Calculated properties

- amorphous InGaO_x (In/Ga = 3/1), O atom (bonded to 2 In and 1 Ga; 3.91 Å from the defect) at interstitial H (charge -1; as H on metal; nearest metals In at 1.8 Å, In at 2.1 Å, In at 2.8 Å, In at 2.9 Å and In at 3.5 Å): DFT (r2SCAN) (remark: not checked against measurements; a learned potential made the glass; usually not the lowest form at this charge; without the cell's charged background, about 0.2 eV higher per unit of positive charge; with the core hole its sign may differ) initial-state O 1s core-level shift (CLS) from the mean O binding energy in the defect-free film -0.11 eV, initial-state O 1s core-level binding energy shift relative to the same atom in the defect-free structure -0.10 eV
- amorphous InGaO_x (In/Ga = 1/2), O atom (bonded to 2 In and 2 Ga; 3.16 Å from the defect) at an O vacancy holding two H (charge +2; as one H on metal and a hydroxyl; the missing O was bonded to 3 Ga; nearest metals Ga at 1.8 Å, Ga at 2.3 Å, Ga at 2.7 Å, Ga at 3.0 Å and Ga at 3.0 Å): DFT (r2SCAN) (remark: not checked against measurements; a learned potential made the glass; without the cell's charged background, about 0.2 eV higher per unit of positive charge; with the core hole its sign may differ) initial-state O 1s core-level shift (CLS) from the mean O binding energy in the defect-free film 0.44 eV, initial-state O 1s core-level binding energy shift relative to the same atom in the defect-free structure -0.07 eV
- a-Ga2O3, O atom (bonded to 3 Ga; 2.23 Å from the defect) at interstitial H (charge -1; as H on metal; nearest metals Ga at 1.7 Å, Ga at 1.8 Å, Ga at 2.6 Å, Ga at 2.9 Å and Ga at 3.2 Å): DFT (r2SCAN) (remark: not checked against measurements; a learned potential made the glass; usually not the lowest form at this charge; without the cell's charged background, about 0.2 eV higher per unit of positive charge; with the core hole its sign may differ) initial-state O 1s core-level shift (CLS) from the mean O binding energy in the defect-free film 0.09 eV, initial-state O 1s core-level binding energy shift relative to the same atom in the defect-free structure -0.82 eV
- amorphous In-Zn oxide (In:Zn = 1:2), O atom (bonded to 1 In and 3 Zn; 3.92 Å from the defect) at interstitial H (charge -1; as a hydroxyl; nearest metals Zn at 2.5 Å, Zn at 2.5 Å, In at 2.7 Å, In at 2.9 Å and Zn at 3.0 Å): DFT (r2SCAN) (remark: not checked against measurements; a learned potential made the glass; it may ionize in a larger cell; metals trap two of the electrons, and in HSE06 such forms are almost never as stable as charge +1; includes a lasting rearrangement of the glass; without the cell's charged background, about 0.2 eV higher per unit of positive charge; with the core hole its sign may differ) initial-state O 1s core-level shift (CLS) from the mean O binding energy in the defect-free film 0.09 eV, initial-state O 1s core-level binding energy shift relative to the same atom in the defect-free structure 0.14 eV
- amorphous In-Ga-Zn oxide (In:Ga:Zn = 3:2:1), O atom (bonded to 2 In and 1 Ga; 3.78 Å from the defect) at an O vacancy holding two H (charge 0; as two H on metals; the missing O was bonded to 2 In, 1 Ga and 1 Zn; nearest metals Zn at 1.7 Å, Ga at 2.0 Å, In at 2.8 Å, In at 2.8 Å and In at 3.2 Å): DFT (r2SCAN) (remark: not checked against measurements; a learned potential made the glass; includes a lasting rearrangement of the glass; with the core hole its sign may differ) initial-state O 1s core-level shift (CLS) from the mean O binding energy in the defect-free film -0.32 eV, initial-state O 1s core-level binding energy shift relative to the same atom in the defect-free structure -0.26 eV
- amorphous InGaO_x (In/Ga = 2/1), O atom (bonded to 2 In and 1 Ga; 3.40 Å from the defect) at interstitial H (charge -1; as H on metal; nearest metals In at 1.8 Å, In at 2.0 Å, Ga at 2.4 Å, Ga at 3.3 Å and Ga at 3.6 Å): DFT (r2SCAN) (remark: not checked against measurements; a learned potential made the glass; usually not the lowest form at this charge; without the cell's charged background, about 0.2 eV higher per unit of positive charge; with the core hole its sign may differ) initial-state O 1s core-level shift (CLS) from the mean O binding energy in the defect-free film 0.29 eV, initial-state O 1s core-level binding energy shift relative to the same atom in the defect-free structure 0.34 eV
- amorphous phase of In-Ga-Zn-O with 1:2:1 cation stoichiometry, O atom (bonded to 3 Ga; to 2 Ga without the defect; 3.86 Å from the defect) at interstitial H (charge -1; as H on metal; nearest metals Ga at 1.7 Å, In at 2.1 Å, Zn at 3.5 Å, Ga at 3.6 Å and Ga at 3.8 Å): DFT (r2SCAN) (remark: not checked against measurements; a learned potential made the glass; usually not the lowest form at this charge; includes a lasting rearrangement of the glass; without the cell's charged background, about 0.2 eV higher per unit of positive charge; with the core hole its sign may differ) initial-state O 1s core-level shift (CLS) from the mean O binding energy in the defect-free film -0.46 eV, initial-state O 1s core-level binding energy shift relative to the same atom in the defect-free structure 0.46 eV
- amorphous GaZnO_x (Ga/Zn = 2/1), O atom (bonded to 2 Ga and 1 Zn; 3.18 Å from the defect) at an O vacancy (charge +2; the missing O was bonded to 2 Ga and 1 Zn; nearest metals Ga at 2.3 Å, Zn at 2.3 Å, Ga at 2.4 Å, Ga at 3.1 Å and Ga at 3.4 Å): DFT (r2SCAN) (remark: not checked against measurements; a learned potential made the glass; without the cell's charged background, about 0.2 eV higher per unit of positive charge; with the core hole its sign may differ) initial-state O 1s core-level shift (CLS) from the mean O binding energy in the defect-free film 0.14 eV, initial-state O 1s core-level binding energy shift relative to the same atom in the defect-free structure 0.07 eV
- amorphous Ga-Zn oxide (Ga:Zn = 5:1), O atom (bonded to 3 Ga; 2.58 Å from the defect) at an O vacancy (charge 0; the missing O was bonded to 3 Ga; nearest metals Ga at 1.5 Å, Ga at 1.6 Å, Ga at 2.8 Å, Ga at 3.1 Å and Ga at 3.7 Å): DFT (r2SCAN) (remark: not checked against measurements; a learned potential made the glass; with the core hole its sign may differ) initial-state O 1s core-level shift (CLS) from the mean O binding energy in the defect-free film -0.11 eV, initial-state O 1s core-level binding energy shift relative to the same atom in the defect-free structure 0.06 eV
- amorphous phase of In-Ga-Zn-O with 1:3:6 cation stoichiometry, O atom (bonded to 1 In, 1 Ga and 1 Zn; 3.84 Å from the defect) at an O vacancy (charge 0; the missing O was bonded to 1 Ga and 3 Zn; nearest metals Zn at 1.4 Å, Ga at 1.6 Å, Zn at 2.4 Å, Zn at 2.6 Å and Zn at 3.3 Å): DFT (r2SCAN) (remark: not checked against measurements; a learned potential made the glass; includes a lasting rearrangement of the glass; with the core hole its sign may differ) initial-state O 1s core-level shift (CLS) from the mean O binding energy in the defect-free film -0.28 eV, initial-state O 1s core-level binding energy shift relative to the same atom in the defect-free structure -0.02 eV
- amorphous GaZnO_x (Ga/Zn = 1/1), O atom (neighbours Ga at 1.91 Å (which has 4 O), Zn at 1.96 Å (3 O), Zn at 2.07 Å (4 O), Zn at 2.14 Å (4 O); 3.06 Å from the defect) at an O vacancy with one H 2.2 Å away (charge -1; as H on metal; the missing O was bonded to 1 Ga and 3 Zn; the metals nearest to the vacant site are Ga at 1.5 Å, Zn at 1.7 Å, Zn at 1.8 Å, Zn at 2.0 Å and Ga at 3.3 Å): DFT (r2SCAN) (remark: not checked against measurements; a learned potential made the glass; metals trap two of the electrons; without the cell's charged background, about 0.2 eV higher per unit of positive charge; with the core hole its sign may differ) initial-state O 1s core-level shift (CLS) from the mean O binding energy in the defect-free film 0.56 eV, initial-state O 1s core-level binding energy shift relative to the same atom in the defect-free structure 0.48 eV
- amorphous InZnO_x (In/Zn = 2/1), O atom (bonded to 3 In and 1 Zn; 2.64 Å from the defect) at an O vacancy holding one H (charge +1; as H on metal; the missing O was bonded to 4 In; nearest metals In at 1.9 Å, In at 2.1 Å, In at 2.4 Å, In at 2.6 Å and In at 3.3 Å): DFT (r2SCAN) (remark: not checked against measurements; a learned potential made the glass; without the cell's charged background, about 0.2 eV higher per unit of positive charge; with the core hole its sign may differ) initial-state O 1s core-level shift (CLS) from the mean O binding energy in the defect-free film -0.52 eV, initial-state O 1s core-level binding energy shift relative to the same atom in the defect-free structure 0.09 eV
- amorphous phase of In-Ga-Zn-O with 1:4:1 cation stoichiometry, O atom (bonded to 1 In and 3 Ga; 3.32 Å from the defect) at interstitial H (charge +1; as a hydroxyl; nearest metals Zn at 2.5 Å, Ga at 2.5 Å, Ga at 2.6 Å, Zn at 2.6 Å and Ga at 2.7 Å): DFT (r2SCAN) (remark: not checked against measurements; a learned potential made the glass; without the cell's charged background, about 0.2 eV higher per unit of positive charge; with the core hole its sign may differ) initial-state O 1s core-level shift (CLS) from the mean O binding energy in the defect-free film -0.21 eV, initial-state O 1s core-level binding energy shift relative to the same atom in the defect-free structure -0.10 eV
- amorphous InGaO_x (In/Ga = 1/5), O atom (bonded to 1 In and 2 Ga; 2.89 Å from the defect) at an O vacancy (charge 0; the missing O was bonded to 1 In and 2 Ga; nearest metals Ga at 1.4 Å, In at 2.0 Å, Ga at 2.7 Å, Ga at 2.9 Å and Ga at 3.3 Å): DFT (r2SCAN) (remark: not checked against measurements; a learned potential made the glass; with the core hole its sign may differ) initial-state O 1s core-level shift (CLS) from the mean O binding energy in the defect-free film -0.14 eV, initial-state O 1s core-level binding energy shift relative to the same atom in the defect-free structure -0.13 eV
- amorphous InGaO_x (In/Ga = 1/1), O atom (bonded to 1 In and 2 Ga; to 3 Ga without the defect; 3.94 Å from the defect) at an O vacancy holding one H (charge -1; as H on metal; the missing O was bonded to 1 In and 2 Ga; nearest metals Ga at 1.7 Å, In at 2.0 Å, Ga at 3.0 Å, Ga at 3.5 Å and Ga at 3.5 Å): DFT (r2SCAN) (remark: not checked against measurements; a learned potential made the glass; it may ionize in a larger cell; metals trap two of the electrons, and in HSE06 such forms are almost never as stable as charge +1; includes a lasting rearrangement of the glass; without the cell's charged background, about 0.2 eV higher per unit of positive charge; with the core hole its sign may differ) initial-state O 1s core-level shift (CLS) from the mean O binding energy in the defect-free film -0.14 eV, initial-state O 1s core-level binding energy shift relative to the same atom in the defect-free structure -0.34 eV
- amorphous InZnO_x (In/Zn = 5/1), O atom (bonded to 3 In and 1 Zn; 3.67 Å from the defect) at an O vacancy holding one H (charge -1; as H on metal; the missing O was bonded to 3 In; nearest metals In at 1.7 Å, In at 2.0 Å, In at 2.3 Å, In at 2.9 Å and Zn at 3.4 Å): DFT (r2SCAN) (remark: not checked against measurements; a learned potential made the glass; the structure isn't a minimum in HSE06; it may ionize in a larger cell; metals trap two of the electrons, and in HSE06 such forms are almost never as stable as charge +1; without the cell's charged background, about 0.2 eV higher per unit of positive charge; with the core hole its sign may differ) initial-state O 1s core-level shift (CLS) from the mean O binding energy in the defect-free film 0.24 eV, initial-state O 1s core-level binding energy shift relative to the same atom in the defect-free structure 0.20 eV